First-principles data

| Formula | System | Method | Remark | Argon vibrational wavenumber in the fixed host (lowest of three modes) [cm^-1] | Frequency of the second-lowest of the three argon vibrational modes with the host held fixed [cm^-1] | Highest of the three local vibrational mode (LVM) frequencies of Ar in the frozen host [cm^-1] |
|---|---|---|---|---|---|---|
| one argon atom introduced into the amorphous MoN structure | in one cell, at the most stable site, with nearby atoms N 2.45, N 2.64, Mo 2.68, N 2.71, Mo 2.72, N 2.79, Mo 3.03, Mo 3.08, Mo 3.14, Mo 3.35, Mo 3.37, Mo 3.42 Å away | r2SCAN | a most stable site has a host atom moved to another place, and a lower one may have been missed; a learned potential made the glass | 184 | 228 | 288 |